First-principles data

## amorphous In-Ga oxide (In:Ga = 1:2), O atom (bonded to 2 In and 1 Ga; 2.81 Å from the defect) at an O vacancy (charge 0; the missing O was bonded to 1 In and 2 Ga; nearest metals Ga at 1.6 Å, Ga at 1.8 Å, In at 2.2 Å, Ga at 3.2 Å and Ga at 3.5 Å)
LAK on r2SCAN geometries results
remark: such values missed their lab check; a learned potential made the glass
quadrupole coupling C_Q of ¹⁷O: 3.54 MHz

## Ga₂O₃ with an amorphous structure, O atom (bonded to 3 Ga; 2.71 Å from the defect) at interstitial H (charge +1; as a hydroxyl; nearest metals Ga at 2.5 Å, Ga at 2.6 Å, Ga at 2.6 Å, Ga at 3.2 Å and Ga at 3.3 Å)
LAK on r2SCAN geometries results
remark: such values missed their lab check; a learned potential made the glass
quadrupole coupling C_Q of ¹⁷O: 5.75 MHz

## a-InGaZnO₄ cooled at a rate of 3 × 10¹² K/s, O atom (bonded to 2 In and 1 Ga; 3.03 Å from the defect) at an O vacancy (charge 0; the missing O was bonded to 1 In and 2 Ga; nearest metals Ga at 1.5 Å, Ga at 1.7 Å, In at 2.4 Å, In at 3.2 Å and Ga at 3.6 Å)
r²SCAN results
remark: such values missed their lab check; a learned potential made the glass
quadrupole coupling C_Q of ¹⁷O: 4.65 MHz
field-gradient asymmetry η: 0.81

## amorphous In-Ga-Zn-O (In:Ga:Zn = 3:1:2), O atom (bonded to 3 In and 1 Zn at 1.97 to 2.60 Å), defect-free, quenched sample 3
r²SCAN results
remark: such values missed their lab check; a learned potential made the glass
quadrupole coupling C_Q of ¹⁷O: 3.04 MHz
field-gradient asymmetry η: 0.21

## amorphous indium zinc oxide with an atomic In:Zn ratio of 1:1, O atom (bonded to 2 In and 2 Zn; 3.89 Å from the defect) at interstitial H (charge +1; as a hydroxyl; nearest metals Zn at 2.5 Å, Zn at 2.6 Å, Zn at 2.6 Å, Zn at 2.7 Å and Zn at 2.7 Å)
HSE06 on r2SCAN geometries results
remark: such values missed their lab check; a learned potential made the glass; the structure isn't a minimum in HSE06; includes a lasting rearrangement of the glass
quadrupole coupling C_Q of ¹⁷O: 1.83 MHz

## amorphous In-Ga-Zn oxide (In:Ga:Zn = 2:1:1), O atom (bonded to 2 In and 1 Zn; 2.65 Å from the defect) at an O vacancy holding one H (charge -1; as H on metal; the missing O was bonded to 2 In and 1 Ga; nearest metals In at 1.9 Å, Ga at 2.1 Å, In at 2.3 Å, Zn at 2.7 Å and Zn at 3.2 Å)
LAK on r2SCAN geometries results
remark: such values missed their lab check; a learned potential made the glass; it may ionize in a larger cell; metals trap two of the electrons, and in HSE06 such forms are almost never as stable as charge +1
quadrupole coupling C_Q of ¹⁷O: 4.46 MHz

## amorphous In-Ga-Zn oxide (In:Ga:Zn = 4:2:3), O atom (bonded to 1 In, 1 Ga and 2 Zn; 3.24 Å from the defect) at an O vacancy (charge 0; the missing O was bonded to 1 In, 1 Ga and 1 Zn; nearest metals In at 1.4 Å, Zn at 1.9 Å, Zn at 2.7 Å, Ga at 3.1 Å and In at 3.4 Å)
r²SCAN results
remark: such values missed their lab check; a learned potential made the glass
quadrupole coupling C_Q of ¹⁷O: 1.28 MHz
field-gradient asymmetry η: 0.36

## amorphous In-Ga-Zn-O (In:Ga:Zn = 1:2:1), O atom (bonded to 1 In, 1 Ga and 1 Zn at 1.87 to 2.03 Å), defect-free, quenched sample 3
r2SCAN with semicore states results
remark: such values missed their lab check; a learned potential made the glass
quadrupole coupling C_Q of ¹⁷O: 4.64 MHz

## amorphous In-Ga-Zn-O (In:Ga:Zn = 1:1:4), O atom (bonded to 2 Ga and 1 Zn; 2.90 Å from the defect) at an O vacancy (charge 0; the missing O was bonded to 2 Ga and 1 Zn; nearest metals Ga at 1.4 Å, Ga at 1.6 Å, Zn at 1.7 Å, Ga at 3.1 Å and Ga at 3.5 Å)
LAK on r2SCAN geometries results
remark: such values missed their lab check; a learned potential made the glass
quadrupole coupling C_Q of ¹⁷O: 4.11 MHz

## amorphous In-Ga-Zn-O (In:Ga:Zn = 2:2:1), O atom (bonded to 3 Ga; 2.68 Å from the defect) at interstitial H (charge -1; as H on metal; nearest metals Ga at 1.8 Å, In at 2.0 Å, In at 2.7 Å, In at 3.0 Å and Ga at 3.0 Å)
HSE06 on r2SCAN geometries results
remark: such values missed their lab check; a learned potential made the glass; usually not the lowest form at this charge
quadrupole coupling C_Q of ¹⁷O: 5.88 MHz

## amorphous In-Ga-Zn-O (In:Ga:Zn = 2:1:3), O atom (bonded to 2 Ga and 1 Zn; 3.90 Å from the defect) at an O vacancy (charge +2; the missing O was bonded to 1 In, 1 Ga and 2 Zn; nearest metals Zn at 2.1 Å, Zn at 2.2 Å, In at 2.4 Å, Ga at 2.5 Å and In at 3.0 Å)
HSE06 on r2SCAN geometries results
remark: such values missed their lab check; a learned potential made the glass
quadrupole coupling C_Q of ¹⁷O: 4.50 MHz

## amorphous indium gallium oxide with an atomic In:Ga ratio of 2:1, O atom (bonded to 3 In and 1 Ga; 3.76 Å from the defect) at an O vacancy (charge 0; the missing O was bonded to 4 In; nearest metals In at 1.9 Å, In at 2.1 Å, In at 2.2 Å, In at 2.6 Å and In at 3.6 Å)
LAK on r2SCAN geometries results
remark: such values missed their lab check; a learned potential made the glass; it may ionize in a larger cell
quadrupole coupling C_Q of ¹⁷O: -1.99 MHz

## amorphous indium zinc oxide with an atomic In:Zn ratio of 1:5, O atom (bonded to 4 Zn; to 5 Zn without the defect; 2.54 Å from the defect) at an O vacancy holding one H (charge +1; as H on metal; the missing O was bonded to 4 Zn; nearest metals Zn at 2.0 Å, Zn at 2.1 Å, Zn at 2.2 Å, Zn at 2.6 Å and Zn at 3.6 Å)
LAK on r2SCAN geometries results
remark: such values missed their lab check; a learned potential made the glass; includes a lasting rearrangement of the glass
quadrupole coupling C_Q of ¹⁷O: 5.57 MHz

## amorphous In-Ga-Zn-O (In:Ga:Zn = 1:3:6), O atom (bonded to 1 In, 1 Ga and 2 Zn; 2.89 Å from the defect) at an O vacancy (charge +2; the missing O was bonded to 1 Ga and 2 Zn; nearest metals Zn at 1.9 Å, Ga at 2.4 Å, Zn at 2.5 Å, Ga at 2.8 Å and Zn at 3.6 Å)
LAK on r2SCAN geometries results
remark: such values missed their lab check; a learned potential made the glass
quadrupole coupling C_Q of ¹⁷O: 4.29 MHz

## amorphous In-Ga-Zn-O (In:Ga:Zn = 10:1:1), O atom (bonded to 3 In; 3.31 Å from the defect) at an O vacancy holding two H (charge +2; as one H on metal and a hydroxyl; the missing O was bonded to 3 In; nearest metals In at 1.8 Å, In at 2.3 Å, In at 2.3 Å, In at 3.2 Å and In at 3.6 Å)
r²SCAN results
remark: such values missed their lab check; a learned potential made the glass
quadrupole coupling C_Q of ¹⁷O: 4.64 MHz
field-gradient asymmetry η: 0.22

## amorphous In-Ga-Zn oxide (In:Ga:Zn = 1:1:2), O atom (bonded to 2 In and 2 Zn; 2.51 Å from the defect) at an O vacancy (charge +2; the missing O was bonded to 1 In and 3 Zn; nearest metals Zn at 2.0 Å, Zn at 2.0 Å, Zn at 2.3 Å, In at 2.4 Å and In at 3.3 Å)
r²SCAN results
remark: such values missed their lab check; a learned potential made the glass; includes a lasting rearrangement of the glass
quadrupole coupling C_Q of ¹⁷O: 1.99 MHz
field-gradient asymmetry η: 0.71